DFT results

| Formula | Symmetry | Method | Result |
|---|---|---|---|
| K3PdP2I | P21/m | hybrid DFT (HSE06) | calculated band-gap energy 1.90 eV |
| Mg2InO2(BO3) | Cmc21 | DFT (r2SCAN) | magnetic moment per atom 0.00 μB/atom |